Ca2Zn in I4/mmm / DFT-r2SCAN / ρλ product along the least favorable axis: 14.7 ×10⁻¹⁶ Ω m²